{"compound": "amorphous InGaZnO4 of low density (5.24 g/cm³)", "method": "DFT-r2SCAN", "remark": "a learned potential made the glass", "fraction of 2-fold coordinated O atoms [%]": 0, "fraction of 3-fold coordinated O atoms [%]": 66, "fraction of 4-fold coordinated O atoms [%]": 33}
{"compound": "isolated neutral Nb–Ta diatomic system", "system": "lowest electronic state found, relative to the separate atoms", "method": "scalar-relativistic ωB97M-V", "remark": "not checked against measurements", "V(r = 0.8 Å) [eV]": 595.6, "V(r = 0.9 Å) [eV]": 354.2, "V(r = 1 Å) [eV]": 211.9}
{"compound": "gas-phase ion-pair formation e⁻ + ZrMeCl → ZrMe⁺ + Cl⁻ + e⁻", "method": "B2GP-PLYP-D3(BJ)//ωB97X-D3(BJ)", "remark": "not checked against measurements; a ground state's spin is unsure", "0 K thermochemical threshold energy [eV]": 7.83}
{"compound": "CH3CH2CH2CH adsorbed on Ni(111)", "method": "optB88-vdW//rev-vdW-DF2", "remark": "the same calculation in rev-vdW-DF2 missed its lab check", "formation energy referenced to gas-phase CH4 and H2 [eV]": 2.45}
{"compound": "rutile-type TiO2 with 1 substitutional Mg on the Ti sublattice and 1 vacancy on the O sublattice per 12-formula-unit cell", "system": "lowest arrangement found, stress-free, space group Pm, the ideal rutile cell's axes a ≤ b, single domain at 0 K and fixed strain", "method": "r2SCAN+rVV10 with PBEsol's Born charges and ε∞", "remark": "this method missed its lab check; a very soft mode makes the permittivity uncertain along one axis; the cell is polar, so this may be a frozen ferroelectric's response; undoped rutile TiO2 comes out much too soft", "lowest principal static dielectric constant": 102, "second-largest principal static dielectric constant": 111, "highest principal value of the static permittivity tensor": 331}
{"compound": "NH2/NH-terminated β-Si3N4(0001) (6.0 NH2 nm⁻², 6.0 NH nm⁻²)", "system": "band of the rock of CH3 bonded to Si (mixed with the antisymmetric Si-C stretch of CH3 bonded to Si; the 3rd highest in wavenumber of 3 such; one mode per cell) at the reacting site after the step N-H* + SiMe2(NMe2)2 → N-SiMe2(NMe2)* + HNMe2, 1.5 nm² cell", "method": "r2SCAN+rVV10", "remark": "the product may have lower forms", "contrib. of named motion to band [%]": 53}
{"compound": "organosilicate glass (SiCOH) with two methyl groups to three Si (modelled as Si27C18O45H54)", "system": "reaction Si-O + HCl → Si-Cl + H-O of one molecule with one Si-O bond, at one 1.63 Å bond picked for a low transition state, with the attacked Si bonded to 3 O and 1 C, and the leaving O to 2 Si at an angle of 140° to the bond", "method": "transition-state theory on r2SCAN+rVV10", "remark": "not checked against measurements; the glass is a bond-switching model; may be several orders of magnitude too high; rough, as the saddle's unstable mode wasn't resolved; no tunnelling or back reaction", "common logarithm of the rate constant in s⁻¹ at T = 25 °C, given a molecule neighboring the bond": -9.8, "log₁₀ k_eff (effective rate per bond in s⁻¹, equilibrium with 1 bar gas, 25 °C)": -10.6}
{"compound": "amorphous Si2N2O with 1.7 NH2, 3.4 OH and 3.4 NH per nm²", "system": "reaction MoF6 → MoF5* + F* (opening one of the surface's Si-N bonds), 1.18 nm² cell", "method": "r2SCAN+rVV10", "remark": "one patch of a glass that a learned potential made; the slab has a lower form", "Bader net atomic charge of the reacting Si at the saddle point [e]": 3.31, "Bader net atomic charge of the reacting N at the saddle point [e]": -1.70, "Bader net atomic charge of the reacting Mo at the saddle point [e]": 3.07, "Bader net atomic charge of the reacting F at the saddle point [e]": -0.81}